Mn-Co-Ni compound Mn3Co3Ni4 (space group P4mm), Au replacing Ni (site 4 of 4), Au doping level: 25% by mBEEF → DOS near EF (about ±0.4 eV) 0.622 states/eV per atom, DOS spin polarization near EF -55.06 %, M_tot per cell 19.02 μ_B, maximum atom-resolved spin moment 3.721 μ_B
LaNi2SbN (space group Cmcm) by DFT-PBEsol → enthalpy of formation -0.72 eV/atom
Ga2BAs2Sb (space group Imm2), (100) face, 3.9 Å thick layer by DFT-HSE06 → theoretical electronic band gap 2.04 eV
Co-Ga compound Co3Ga4 (space group R-3m), (0001) face, 19.2 Å thick layer by r²SCAN+rVV10 → DOS near EF (about ±0.2 eV) 0.664 states/eV per atom
ordered Mg0.25Zn0.75S0.5Se0.5 (space group R3m), neutral Se antisite on the S site (next to 1 Mg and 3 Zn), 32-atom supercell, referenced to the pure elements by WC (remark: doubtful: it includes the strain energy of another functional's geometry) → formation energy E_f 0.29 eV
2H-ZnS, neutral missing Zn atom, 36-atom host supercell, S-rich regime by DFT-PBEsol (remark: doubtful) → formation energy E_f 2.40 eV
GdScSb (gadolinium scandium antimonide) (space group P4/nmm), (001) face, 8.2 Å thick layer by DFT-PBEsol → DOS near EF (about ±0.2 eV) 1.594 states/eV per atom, DOS spin polarization near EF -38.05 %, maximum atom-resolved spin moment 6.752 μ_B
La6SiP2Se3 (space group C2/m) by r²SCAN+rVV10 → DOS near EF (about ±0.4 eV) 0.336 states/eV per atom
La5InTe4 (lanthanum indium telluride) (space group I4/m) by DFT-r2SCAN → DOS near EF (about ±0.4 eV) 0.494 states/eV per atom
MnCoP6 (manganese cobalt phosphide) (space group C2/m), neutral P self-interstitial, 32-atom supercell, referenced to the pure elements by DFT-r2SCAN → formation energy E_f 0.91 eV
In3Ga3SSe5 (space group Cm), two-dimensional structure, 2-layer by rVV10 → cleaving energy 0.33 J m-2
AgCd2AlTe4 (space group I-42m) by DD-RSH-CAM → theoretical widest DOS gap near the Fermi level EF 1.964 eV, theoretical gap between the highest occupied and lowest unoccupied levels 1.964 eV